Compound	Method	Remark	Result
TaGe₂/4H-SiC(0001̄) contact	r²SCAN with HSE06 band edges	this method failed its lab check	electron Schottky barrier 1.88 eV; hole Schottky barrier 1.26 eV
V/ZnSe(001) contact	r²SCAN with HSE06 band edges	this method failed a lab check: a barrier's change between two contacts on one III–V crystal; this method failed a lab check: a barrier's change between two nitrides or other such compounds on Si or Ge	electron Schottky barrier 1.17 eV; hole Schottky barrier 1.12 eV
Ta(110) on top of Sc₂O₃(110)	r²SCAN+rVV10 with HSE06 band edges	-	electron Schottky barrier 1.53 eV
AuIn₂/Ga₂AsP(110) contact	r²SCAN with HSE06 band edges	this method failed its lab check	electron Schottky barrier 1.25 eV; hole Schottky barrier 0.56 eV
Rh₂Sn/GaP(100) contact	r²SCAN with HSE06 band edges	this method failed its lab check	electron Schottky barrier 1.31 eV; hole Schottky barrier 0.93 eV
MgGa₂/ZnO(101̄0) contact	r²SCAN with HSE06 band edges	this method failed its lab check	electron Schottky barrier -0.04 eV; hole Schottky barrier 2.54 eV
Ru(0001) on top of β-silicon nitride-type Si₃N₄(101̄0)	r²SCAN+rVV10 with HSE06 band edges	-	electron Schottky barrier 3.53 eV
NiAl(110) on top of CaF₂(110)	r²SCAN+rVV10 with HSE06 band edges	-	electron Schottky barrier 3.54 eV
Ru2Si on Si(001), with segregated Sr	r²SCAN with HSE06 band edges	this method failed its lab check	electron Schottky barrier 0.18 eV; hole Schottky barrier 0.93 eV
Pnma CoB(001)/P2₁/c La₂Si₂O₇(001) stack	r²SCAN+rVV10 with HSE06 band edges	this method failed a lab check: a barrier's change between two metals on one substrate	electron Schottky barrier 3.11 eV; hole Schottky barrier 3.84 eV
I4̄ Ti₃Ge(110)/Cmc2₁ Si₂N₂O(110) stack	r²SCAN+rVV10 with HSE06 band edges	this method failed a lab check: a barrier's change between two metals on one substrate	electron Schottky barrier 3.22 eV; hole Schottky barrier 3.43 eV
TiGa₃/AlSb(001) contact	r²SCAN with HSE06 band edges	this method failed its lab check	electron Schottky barrier 0.98 eV; hole Schottky barrier 0.59 eV
P3̄m1 Ta₂C(0001)/P2₁/c La₂Si₂O₇(011) stack	r²SCAN+rVV10 with HSE06 band edges	this method failed a lab check: a barrier's change between two metals on one substrate	electron Schottky barrier 2.14 eV; hole Schottky barrier 4.81 eV
LuSi/Si(110) contact, with interfacial Y	r²SCAN with HSE06 band edges	this method failed its lab check	electron Schottky barrier 0.35 eV; hole Schottky barrier 0.77 eV
α-FeSi₂/3C-SiC(110) contact	r²SCAN with HSE06 band edges	this method failed its lab check	electron Schottky barrier 0.44 eV; hole Schottky barrier 1.79 eV
Pd(111) on ZrO2(210) (polar orthorhombic hafnia structure)	r²SCAN+rVV10 with HSE06 band edges	-	electron Schottky barrier 2.77 eV